Simulation summary

Crystal	Space group	Functional	Remark	Bulk modulus [GPa]
K2AcLaTe4	P2/m	MACE-MPA-0 (machine-learned potential)	-	26
PtAl7	P-1, no. 2	EAM (force field)	-	101
PdPtNi2Te8	C2/m, no. 12	HSE06+D3(BJ)	-	80
NbCu3	Pm-3m, no. 221	GGA-PBEsol	-	166
B2NP	Pmn2_1, no. 31	PET-OMAD-S (machine-learned potential)	-	220
SrZn2P2	I4/mmm, no. 139	MACE-MPA-0 (machine-learned potential)	-	51
Cs2GeClBr5	I4mm, no. 107	GGA-PBEsol	-	11
Mg3Cu2In	P4/mmm, no. 123	SG4	-	61
NbW2C2	R-3m, no. 166	PET-OMAD-S (machine-learned potential)	-	294
MgIn3Sc4Ni2	Amm2	MACE-MPA-0 (machine-learned potential)	-	64
Ti4AsSiN2	P-6m2, no. 187	GGA-PBEsol	-	190
BaAu2GaGe	I-4m2, no. 119	SevenNet-0 (machine-learned potential)	-	64
SrCaBi3	C2/c, no. 15	r2SCAN meta-GGA	-	39
Y5GaN6	P2/m, no. 10	MACE-MPA-0 (machine-learned potential)	-	138
TiMoGe	Pmm2, no. 25	SevenNet-0 (machine-learned potential)	-	170
LuAlCl6	C2	MACE-MPA-0+D3(BJ) (machine-learned potential)	-	15
LiFeCl6	P-1, no. 2	PET-OMat-S (machine-learned potential)	-	14
Hg4As5P3	P1, no. 1	HSE06 hybrid DFT	-	54
BaSrLaCa3	I4/mmm, no. 139	HSE06 hybrid DFT	-	15
CuPt-ordered In2AsSb	R3m	r2SCAN meta-GGA	-	49
Hf4VRu	P4/mmm, no. 123	SevenNet-0 (machine-learned potential)	not the ground state	109
Cu2Al3	P-3m1, no. 164	r2SCAN meta-GGA	-	118
Mg3ZnS3Te	R3m, no. 160	PET-MAD-S 1.6 (machine-learned potential)	-	55
MgZrZn6	P4/mmm, no. 123	GGA-PBEsol	-	86